First-principles data

A Hf-for-Zr substitution (Hf_{Zr}) (8-fold site) in Zr5Pb3 (space group #193) (dopant: Hf, 10%) was studied in PBEsol, where its density of states within about 0.4 eV of the Fermi level equals 0.718 states/eV per atom.

Within HSE06, Cd5Zn2S7 (space group #8) is found to have a calculated widest gap near the Fermi level of 2.328 eV and a calculated gap between filled and empty levels of 2.328 eV.